compound	symmetry	case	theory	mean distance to the nearest neighbour [Å]	distance between the film's outermost nuclei [Å]	shortest distance between two atoms [Å]
K2BrI	P4/mmm	(110) surface, 11.9 Å film	DFT-PBE	3.494	9.456	3.375
(10-10) w-BN surface	No. 186	film thickness 8.9 Å	DFT-PBE	1.503	7.259	1.394
(100) WAs2 surface	No. 12	film thickness 11.9 Å	DFT-PBEsol	2.552	10.29	2.491
(100) Ni2GaSb surface	No. 31	film thickness 7.3 Å	DFT-PBEsol	2.406	6.589	2.366